Q: What does rev-vdW-DF2//r²SCAN+rVV10 give for the reaction 1/2 N2(g) → N(surface) on initially bare NiSi(010), in the setting Pnma, whose b is the shortest axis, after adsorbing 7.1 N per nm² (1.13 nm² cell) (remark: not checked against measurements; a rebuilt layer, which a real surface needn't reach; the starting surface has a lower form)?
A: The average reaction energy from zero to this coverage is -1.03 eV and the mean ΔE_rxn from 3.5 nm⁻² up to this coverage is -1.03 eV.

Q: What does r²SCAN+rVV10 give for the reaction O(g) → O(surface) on initially unpassivated 4H-SiC(112̄0) with 22.4 nm⁻² adsorbed O (1.07 nm² slab cell) (remark: this method missed its lab check on metals; a lower structure may exist; a rebuilt layer, which a real surface needn't reach)?
A: The average reaction energy from zero to this coverage is -6.47 eV.

Q: What does r²SCAN+rVV10 give for the reaction 1/2 O2(g) → O(surface) on rearranged form of bare C54-TiSi2(001), after adsorbing 0.6 O per nm² (1.57 nm² cell) (remark: not checked against measurements; a rebuilt layer, which a real surface needn't reach)?
A: The average reaction energy from zero to this coverage is -4.59 eV.

Task: estimate the RPBE//r²SCAN+rVV10 result for the reaction 1/2 I2(g) → I(surface) on clean Ir(100) surface after uptake of 6.8 I atoms/nm² (1.18 nm² slab cell) (remark: r2SCAN+rVV10 missed its lab check).
Answer: average reaction energy from zero to this coverage -1.19 eV and mean ΔE_rxn from 3.4 nm⁻² up to this coverage -0.71 eV

Task: estimate the HSE06//r²SCAN+rVV10 result for the reaction OH(surface) + 1/2 Cl2(g) → Cl(surface) + 1/2 O2(g) + 1/2 H2(g) on rearranged form of hydroxylated tetragonal SrTiO3(001), SrO-ended, with OH that bridge two Sr and lattice OH, after replacing 1.7 OH per nm² by Cl (1.21 nm² cell) (remark: not checked against measurements).
Answer: average reaction energy from zero to this coverage 0.54 eV

Task: estimate the rev-vdW-DF2//r²SCAN+rVV10 result for the reaction I(g) → I(surface) on clean Nb(110) surface after uptake of 3.3 I atoms/nm² (0.92 nm² slab cell) (remark: r2SCAN+rVV10 missed its lab check).
Answer: average reaction energy from zero to this coverage -4.04 eV

Q: What does HSE06//r²SCAN+rVV10 give for the reaction HI(g) → I(surface) + 1/2 H2(g) on initially bare Si(100), with buckled dimers (p(2×2)), after adsorbing 13.5 I per nm² (1.18 nm² cell) (remark: r2SCAN+rVV10 missed its lab check on metals; a rebuilt layer, which a real surface needn't reach)?
A: The average reaction energy from zero to this coverage is -0.70 eV.

Q: What does RPBE//r²SCAN+rVV10 give for the reaction HI(g) → I(surface) + 1/2 H2(g) on initially bare Al(100), after adsorbing 6.3 I per nm² (1.27 nm² cell) (remark: r2SCAN+rVV10 missed its lab check; a rebuilt layer, which a real surface needn't reach)?
A: The average reaction energy from zero to this coverage is -1.04 eV.

Task: estimate the RPBE//r²SCAN+rVV10 result for the reaction Cl(g) → Cl(surface) on clean Ta(110) surface after uptake of 3.3 Cl atoms/nm² (0.92 nm² slab cell) (remark: r2SCAN+rVV10 missed its lab check).
Answer: average reaction energy from zero to this coverage -4.26 eV

Task: estimate the (RPA+rSE)@PBEsol//r²SCAN+rVV10 result for the reaction HF(g) → HF(surface, split or whole) on NH₂/NH₃-terminated GaN(0001) (3:1, one ligand on every top Ga) after HF adsorption at 5.7 nm⁻² (1.05 nm² slab cell) (remark: not checked against measurements; the polar slab has an unscreened field).
Answer: average reaction energy from zero to this coverage -1.44 eV

Q: What does HSE06//r²SCAN+rVV10 give for the reaction HF(g) → HF(surface, split or whole) on HF/hydroxylated β-Ga₂O₃(010) (HF coverage 2.9 nm⁻², initial terminal OH 5.8 nm⁻², initial bridging OH 5.8 nm⁻²) (1.37 nm² slab cell) (remark: not checked against measurements; the starting surface has a lower form)?
A: The average reaction energy from zero to this coverage is -1.05 eV and the mean ΔE_rxn from 1.5 nm⁻² up to this coverage is -0.98 eV.

Task: estimate the RPBE//r²SCAN+rVV10 result for the reaction HBr(g) → Br(surface) + 1/2 H2(g) on clean Mo(211) surface after uptake of 2.1 Br atoms/nm² (0.97 nm² slab cell) (remark: r2SCAN+rVV10 missed its lab check; its electronic state is in doubt; r2SCAN+rVV10's magnetism here may be an artefact).
Answer: average reaction energy from zero to this coverage -2.23 eV

Task: estimate the r²SCAN+rVV10 result for the reaction Cl(g) → Cl(surface) on clean Pd(111) surface after uptake of 1.3 Cl atoms/nm² (0.79 nm² slab cell) (remark: this method missed its lab check; its electronic state is in doubt; r2SCAN+rVV10's magnetism here may be an artefact).
Answer: average reaction energy from zero to this coverage -3.43 eV

Q: What does rev-vdW-DF2//r²SCAN+rVV10 give for the reaction HF(g) → HF(surface, split or whole) on bare ZrO₂(001) (monoclinic, rearranged, 11.2 HF adsorbed per nm²) (1.07 nm² slab cell) (remark: not checked against measurements; a rebuilt layer, which a real surface needn't reach)?
A: The average reaction energy from zero to this coverage is -1.54 eV and the mean ΔE_rxn from 8.4 nm⁻² up to this coverage is -1.17 eV.

Task: estimate the RPBE//r²SCAN+rVV10 result for the reaction O(surface) + H2S(g) → S(surface) + H2O(g) on initially bare rutile TiO2(110), after replacing 2.6 O per nm² by S (1.15 nm² cell) (remark: not checked against measurements; sensitive to the slab's thickness).
Answer: average reaction energy from zero to this coverage 0.84 eV and mean ΔE_rxn from 1.7 nm⁻² up to this coverage 0.73 eV

Task: estimate the rev-vdW-DF2//r²SCAN+rVV10 result for the reaction 1/2 H2(g) → H(surface) on monolayer MoS₂ with 8.6 H per nm² adsorbed (1.40 nm² slab cell) (remark: not checked against measurements; a rebuilt layer, which a real surface needn't reach; its electronic state is in doubt).
Answer: average reaction energy from zero to this coverage 0.88 eV and mean ΔE_rxn from 5.7 nm⁻² up to this coverage 0.54 eV

Task: estimate the HSE06//r²SCAN+rVV10 result for the reaction O(surface) + 2 HBr(g) → 2 Br(surface) + H2O(g) on initially bare monoclinic WO3(001), after replacing 0.9 O per nm² by 2 Br each (1.08 nm² cell) (remark: not checked against measurements).
Answer: average reaction energy from zero to this coverage 0.04 eV

Task: estimate the rev-vdW-DF2//r²SCAN+rVV10 result for the reaction HF(g) → HF(surface, split or whole) on (0001) surface of α-quartz SiO₂ with 9.7 F per nm², then 4.2 HF per nm² adsorbed (1.44 nm² slab cell) (remark: not checked against measurements; a rebuilt layer, which a real surface needn't reach).
Answer: average reaction energy from zero to this coverage -0.53 eV and mean ΔE_rxn from 2.8 nm⁻² up to this coverage -0.57 eV

Q: What does RPBE//r²SCAN+rVV10 give for the reaction 1/2 O2(g) → O(surface) on initially bare Si0.5Ge0.5(100), with buckled dimers (p(2×2)), after adsorbing 0.8 O per nm² (1.23 nm² cell) (remark: r2SCAN+rVV10 missed its lab check on metals; a rebuilt layer, which a real surface needn't reach; one random arrangement of the alloy)?
A: The average reaction energy from zero to this coverage is -3.21 eV.

Task: estimate the rev-vdW-DF2//r²SCAN+rVV10 result for the reaction N(surface) + 3/2 Cl2(g) → 3 Cl(surface) + 1/2 N2(g) on originally bare NbN(100) in which 5.2 N per nm² were replaced by 3 Cl apiece (0.78 nm² slab cell) (remark: not checked against measurements; a rebuilt layer, which a real surface needn't reach; the slab may be too thin).
Answer: average reaction energy from zero to this coverage -3.84 eV

Task: estimate the rev-vdW-DF2//r²SCAN+rVV10 result for the reaction 1/2 O2(g) → O(surface) on 1.5 O per nm² adsorbed on fully H-capped Ge(110) (one H on every topmost Ge) (1.36 nm² slab cell) (remark: r2SCAN+rVV10 missed its lab check on metals).
Answer: average reaction energy from zero to this coverage -2.62 eV and mean ΔE_rxn from 0.7 nm⁻² up to this coverage -2.71 eV

Q: What does r²SCAN+rVV10 give for the reaction N(surface) + 3 HF(g) → 3 F(surface) + NH3(g) on AlN(101̄0) with one F on each top Al and one H on each top N, after 3.2 N per nm² are each replaced by 3 F (0.93 nm² slab cell) (remark: not checked against measurements; a rebuilt layer, which a real surface needn't reach)?
A: The average reaction energy from zero to this coverage is -3.26 eV and the mean ΔE_rxn from 2.2 nm⁻² up to this coverage is -3.59 eV.

Q: What does r²SCAN+rVV10 give for the reaction 1/2 F2(g) → F(surface) on clean Rh(111) surface after uptake of 4.0 F atoms/nm² (0.75 nm² slab cell) (remark: this method missed its lab check; r2SCAN+rVV10's magnetism here may be an artefact)?
A: The average reaction energy from zero to this coverage is -2.88 eV and the mean ΔE_rxn from 1.3 nm⁻² up to this coverage is -2.89 eV.